Simulation summary

| Compound | Space group | Method | Remark | ΔHf [eV per atom] |
|---|---|---|---|---|
| tetragonal Sc3CuO | P4/mbm, no. 127 | MACE-MPA-0 (machine-learned potential) | - | -1.39 |
| tetragonal TaCo2Al5 | I4/mmm, no. 139 | TPSS | doubtful: it includes the strain energy of another functional's geometry | -0.45 |
| tetragonal SrRh4P3 | P4/mmm, no. 123 | SCAN | doubtful: it includes the strain energy of another functional's geometry | -0.98 |
| C18H10F2N2Se4 | P-1 | HSE06+D3(BJ) | doubtful: it includes the strain energy of another functional's geometry | -0.03 |